r2SCAN+rVV10 gives UBrCl2 in Cmcm a spacing between the uppermost valence band and the next one of like spin of 0.00 eV.

r2SCAN meta-GGA predicts that LiMgIrO4 in Imma has a spacing between the uppermost valence band and the next one of like spin of 0.00 eV.

r2SCAN+U predicts that WGaSrO5 in C2/c has a spacing between the uppermost valence band and the next one of like spin of 0.00 eV.

r2SCAN+rVV10 predicts that MnTlRbSe2 in C2/m has a spacing between the uppermost valence band and the next one of like spin of 0.01 eV.

r2SCAN+rVV10 gives Al2EuSe4 in Cccm a spacing between the uppermost valence band and the next one of like spin of 0.00 eV and a splitting between the highest spin-up and highest spin-down valence states of 2.25 eV.

r2SCAN+U predicts that Ni2SrCs3F9 in P-3m1 has a spacing between the uppermost valence band and the next one of like spin of 0.00 eV.

r2SCAN meta-GGA predicts that LiPr2RuO6 in P21/c has a spacing between the uppermost valence band and the next one of like spin of 0.07 eV.

r2SCAN+rVV10 gives MnCeBa2S5 in Cmc21 a spacing between the uppermost valence band and the next one of like spin of 0.00 eV.